According to r2SCAN+rVV10, monoclinic (P21/c) ZrO2 with Ge on 6.25% of the cation sites and Sn on 6.25% of the cation sites (stress-free, one quasi-random Zr28Ge2Sn2O64 cell) (remark: not checked against measurements) has a Hill bulk modulus of 204 GPa and a Hill shear modulus of 83 GPa.
According to r2SCAN, Ga/P co-substituted Pca2₁ Hf0.5Zr0.5O2 (Ga on 6.25% of cation sites, P on 6.25% of cation sites) (cell and ions relaxed to zero stress, single Hf14Zr14Ga2P2O64 SQS cell) (remark: not checked against measurements) has a Hill bulk modulus of 161 GPa and a Hill shear modulus of 76 GPa.
According to r2SCAN+rVV10, (Al, Mo) co-doped monoclinic HfO2 (P21/c) with 6.25% Al and 3.12% Mo on the cation sites (cell and ions relaxed to zero stress, single Hf29Al2MoO64 SQS cell) (remark: not checked against measurements) has a Hill bulk modulus of 198 GPa and a Hill shear modulus of 95 GPa.